According to r2SCAN+rVV10, Rb3Y2AcTe6 (No. 12) has a minimum yttrium–tellurium bond distance d_min of 3.12 Å, a minimum actinium–tellurium bond distance d_min of 3.30 Å and a minimum rubidium–tellurium bond distance d_min of 3.54 Å.

At the DFT (r2SCAN) level, Cr2Rh (No. 227) shows a Cr–Cr nearest-neighbor distance of 2.34 Å and a minimum chromium–rhodium bond distance d_min of 2.75 Å.

At the DFT (r2SCAN) level, AcAmN2 (No. 166) shows a minimum americium–nitrogen bond distance d_min of 2.53 Å and a minimum actinium–nitrogen bond distance d_min of 2.73 Å.

At the r2SCAN+rVV10 level, TlPbSeCl (No. 160) shows a minimum lead–selenium bond distance d_min of 2.95 Å, a minimum lead–chlorine bond distance d_min of 3.11 Å and a minimum thallium–selenium bond distance d_min of 3.21 Å.

According to r2SCAN+U+rVV10, NiTeO4 (No. 74) has a minimum tellurium–oxygen bond distance d_min of 1.88 Å and a minimum nickel–oxygen bond distance d_min of 1.99 Å.

At the r2SCAN+rVV10 level, KNaGe2Cl6 (No. 15) shows a minimum germanium–chlorine bond distance d_min of 2.32 Å, a minimum sodium–chlorine bond distance d_min of 2.78 Å and a minimum potassium–chlorine bond distance d_min of 3.10 Å.

According to DFT (r2SCAN), K2Zr3OF12 (No. 166) has a minimum zirconium–fluorine bond distance d_min of 1.98 Å, a minimum zirconium–oxygen bond distance d_min of 2.06 Å and a minimum potassium–fluorine bond distance d_min of 2.67 Å.

According to DFT (r2SCAN), Cs3ScTa2O8 (No. 164) has a minimum tantalum–oxygen bond distance d_min of 1.81 Å, a minimum scandium–oxygen bond distance d_min of 2.13 Å and a minimum cesium–oxygen bond distance d_min of 2.84 Å.

According to r2SCAN+rVV10, BaBi2S4 (No. 174) has a minimum bismuth–sulfur bond distance d_min of 2.55 Å and a minimum barium–sulfur bond distance d_min of 3.17 Å.

According to DFT (r2SCAN), Ta5VFe4 (No. 123) has a minimum tantalum–iron bond distance d_min of 2.65 Å and a minimum tantalum–vanadium bond distance d_min of 2.72 Å.

At the DFT (r2SCAN) level, CaInGa4 (P6/mmm) shows a Ga–Ga nearest-neighbor distance of 2.68 Å, a minimum indium–gallium bond distance d_min of 3.06 Å and a minimum calcium–gallium bond distance d_min of 3.25 Å.

According to DFT (r2SCAN), CaMg4Ga2 (No. 65) has a Ga–Ga nearest-neighbor distance of 2.44 Å, a minimum magnesium–gallium bond distance d_min of 2.75 Å and a minimum calcium–gallium bond distance d_min of 3.38 Å.

At the r2SCAN+rVV10 level, CsPdScCl6 (P312) shows a minimum scandium–chlorine bond distance d_min of 2.49 Å, a minimum palladium–chlorine bond distance d_min of 2.52 Å and a minimum cesium–chlorine bond distance d_min of 3.42 Å.

At the DFT (r2SCAN) level, NaPrP2S6 (No. 14) shows a minimum phosphorus–sulfur bond distance d_min of 2.00 Å, a minimum praseodymium–sulfur bond distance d_min of 2.95 Å and a minimum sodium–sulfur bond distance d_min of 2.97 Å.

According to DFT (r2SCAN), HfZrO (No. 14) has a minimum hafnium–oxygen bond distance d_min of 2.25 Å and a minimum zirconium–oxygen bond distance d_min of 2.30 Å.

At the DFT (r2SCAN) level, Mg2NbBO6 (No. 62) shows a minimum boron–oxygen bond distance d_min of 1.44 Å, a minimum niobium–oxygen bond distance d_min of 1.82 Å and a minimum magnesium–oxygen bond distance d_min of 2.02 Å.

At the DFT (r2SCAN) level, SrCa2SnO (No. 123) shows a minimum calcium–oxygen bond distance d_min of 2.44 Å, a minimum strontium–oxygen bond distance d_min of 2.52 Å and a minimum strontium–tin bond distance d_min of 3.45 Å.

At the DFT (r2SCAN) level, Zr5NbPd4 (No. 123) shows a minimum zirconium–palladium bond distance d_min of 2.82 Å and a minimum zirconium–niobium bond distance d_min of 2.93 Å.

According to DFT (r2SCAN), TiNi6Al3 (No. 11) has a minimum nickel–aluminum bond distance d_min of 2.40 Å, a minimum titanium–nickel bond distance d_min of 2.47 Å and a Ni–Ni nearest-neighbor distance of 2.48 Å.

According to r2SCAN+rVV10, Fr2KSbI6 (No. 225) has a minimum antimony–iodine bond distance d_min of 2.99 Å, a minimum potassium–iodine bond distance d_min of 3.27 Å and a minimum francium–iodine bond distance d_min of 4.43 Å.

At the r2SCAN+rVV10 level, C5H11NO (No. 14) shows a minimum hydrogen–nitrogen bond distance d_min of 1.02 Å, a minimum carbon–hydrogen bond distance d_min of 1.09 Å and a minimum carbon–oxygen bond distance d_min of 1.25 Å.

At the DFT (r2SCAN) level, Pu2PoO6 (P-3m1) shows a minimum plutonium–oxygen bond distance d_min of 2.32 Å and a minimum polonium–oxygen bond distance d_min of 2.35 Å.

According to DFT (r2SCAN), Sr2Ir3In5 (No. 36) has a minimum iridium–indium bond distance d_min of 2.69 Å and a minimum strontium–iridium bond distance d_min of 2.93 Å.

According to DFT (r2SCAN), PdSb2O6 (No. 150) has a minimum antimony–oxygen bond distance d_min of 1.98 Å and a minimum palladium–oxygen bond distance d_min of 2.15 Å.